* Si-I, interstitial Zn, charge +1, spin 1/2, about Td symmetry, nucleus: Si with 4 Si at 2.35 to 2.36 Å, 9.73 Å from the atom with the most spin, mean of 12 alike: DFT-HSE06 (remark: probably depends on the cell's size) net spin on the atom (in its Voronoi cell) 0.004 electrons, net p spin on the atom (in its PAW sphere) 0.001 electrons
* alpha-Al2O3 [R-3c], Fe on Al's site, charge 0, spin 5/2, about C3 symmetry, nucleus: Al with 6 O at 1.85 to 1.98 Å, 3.47 Å from the atom with the most spin, mean of 3 alike: PBEsol on HSE06 geometries net spin on the atom (in its Voronoi cell) 0.005 electrons
* monoclinic HfO2, Cr replacing Hf, charge -1, spin 3/2, about C1 symmetry, nucleus: Hf with 7 O at 2.04 to 2.24 Å, 3.09 Å from the atom with the most spin: DD-PBE0 on HSE06 geometries net spin on the atom (in its Voronoi cell) 0.002 electrons
* beta-Si3N4, Ti replacing Si, charge -2, spin 1, about Cs symmetry, nucleus: Si with 4 N at 1.65 to 1.77 Å, 2.82 Å from the atom with the most spin: PBEsol on HSE06 geometries net spin on the atom (in its Voronoi cell) 0.036 electrons
* 4H-SiC [P63mc], As on Si's site next to a vacancy of C, 4H polytype, charge +2, spin 1/2, on the hexagonal site of C and the hexagonal site of Si, about C3v symmetry, nucleus: Si with 4 C at 1.87 to 1.90 Å, 3.15 Å from the atom with the most spin, mean of 3 alike: r2SCAN on HSE06 geometries net spin on the atom (in its Voronoi cell) 0.012 electrons
* Si2N2O [Cmc21], Al on Si's site, charge +1, spin 1, about C1 symmetry, nucleus: Si with 1 O at 1.60 Å and 3 N at 1.70 to 1.77 Å, 1.77 Å from the atom with the most spin: DFT-HSE06 net spin on the atom (in its Voronoi cell) -0.004 electrons, net s spin on the atom (in its PAW sphere) -0.003 electrons, net p spin on the atom (in its PAW sphere) -0.009 electrons, net d spin on the atom (in its PAW sphere) 0.002 electrons
* alpha-quartz SiO2 [P3221, No. 154], Cu replacing Si, charge -2, spin 1/2, about C2 symmetry, nucleus: Si with 4 O at 1.56 to 1.65 Å, 3.12 Å from the atom with the most spin, mean of 2 alike: r2SCAN on HSE06 geometries net spin on the atom (in its Voronoi cell) 0.003 electrons
* zinc-blende InP, O replacing P, charge 0, spin 1/2, about Td symmetry, nucleus: P with 4 In at 2.56 Å, 10.22 Å from the atom with the most spin, mean of 4 alike: r2SCAN on HSE06 geometries net spin on the atom (in its Voronoi cell) 0.001 electrons
* A-La2O3, F replacing O, charge 0, spin 1/2, on the O site with 6 La at a mean 2.73 Å, about C3v symmetry, nucleus: La with 7 O at 2.37 to 2.86 Å, with the most spin, mean of 3 alike: r2SCAN on HSE06 geometries (remark: this charge is never the stable one; the defect's images may have set the spin's place) net spin on the atom (in its Voronoi cell) 0.091 electrons
* BN [F-43m, No. 216], boron–nitrogen divacancy, charge +2, spin 1, about C3v symmetry, nucleus: B with 4 N at 1.53 to 1.58 Å, 1.53 Å from the atom with the most spin, mean of 3 alike: DFT-HSE06 net spin on the atom (in its Voronoi cell) -0.007 electrons, net s spin on the atom (in its PAW sphere) -0.004 electrons, net p spin on the atom (in its PAW sphere) -0.011 electrons